Simulation summary

Calculations on Na₂CaSnSe₄ (P2/m) with r2SCAN+rVV10 yield an E_f of -1.25 eV atom⁻¹.
With r2SCAN, we obtain for CaAu₂Ga₂ (P4/nmm) an E_f of -0.60 eV atom⁻¹.
Calculations on Rb₄BaS₃ (Imm2) (ISPIN = 1) with r2SCAN yield an E_f of -1.43 eV atom⁻¹.
Calculations on Ba₂Ta₄O₁₁ (Pm) with PBE yield an E_f of -2.71 eV atom⁻¹.
Calculations on KThTa₂N₅ (P4/mmm) with r2SCAN yield an E_f of -1.45 eV atom⁻¹.
Calculations on PtRhTe₃ (R-3m) with r2SCAN+rVV10 yield an E_f of -0.41 eV atom⁻¹.
With r2SCAN, we obtain for HgSe (I4/m) an E_f of -0.20 eV atom⁻¹. Measurements on HgSe (F-43m) find a formation enthalpy of -10.35 kcal/mol (298 K).
With HSEsol, we obtain for Tl₄CdF₆ (I4/mmm) an E_f of -1.85 eV atom⁻¹.
With r2SCAN, we obtain for Sr₃MnFe₂O₈ (P4/mmm) an E_f of -2.45 eV atom⁻¹.
Calculations on CuGaCl4 (P-42c) with HSE06 yield an E_f of -1.09 eV atom⁻¹.
Calculations on AgMn₂F₆ (R3) with r2SCAN+U yield an E_f of -2.46 eV atom⁻¹.
With r2SCAN+rVV10, we obtain for Cs₄BaCl₆ (R-3c) an E_f of -2.48 eV atom⁻¹.
Calculations on Li₅EuGe₂ (R-3m) with r2SCAN+rVV10 yield an E_f of -0.40 eV atom⁻¹.
With r2SCAN, we obtain for ordered TaSb₀.₂₅As₀.₇₅ (C2) (ISPIN = 1) an E_f of -0.42 eV atom⁻¹.
Calculations on LiBeAs (P4/nmm) with r2SCAN+rVV10 yield an E_f of -0.58 eV atom⁻¹.
With r2SCAN, we obtain for RbBe₄Sb₃ (R-3m) an E_f of 0.04 eV atom⁻¹.
Calculations on Cs2NaBr3 (Immm) with r2SCAN+rVV10 yield an E_f of -1.90 eV atom⁻¹.
With r2SCAN, we obtain for AgLaF₄ (I4/mcm) an E_f of -3.33 eV atom⁻¹.
With PBE, we obtain for ZnSO₄·H₂O (C2/c) an E_f of -1.29 eV atom⁻¹. Measurements on it find a formation enthalpy of -1304.5 kJ/mol for ZnSO4(H2O) (298 K).
With r2SCAN+U, we obtain for SrBiO₂Cl (Cmcm) an E_f of -2.29 eV atom⁻¹.
Calculations on Fe₅Al₃O₁₂ (P1) with r2SCAN yield an E_f of -2.24 eV atom⁻¹.
Calculations on MnCo₂Pt (I4/mmm) with r2SCAN yield an E_f of -0.15 eV atom⁻¹.
Calculations on BaFe₂S₃ (Cmcm) with PBEsol yield an E_f of -1.09 eV atom⁻¹.
Calculations on Na₄Mn₅O₁₀ (C2/m) with r2SCAN+U+rVV10 yield an E_f of -1.99 eV atom⁻¹.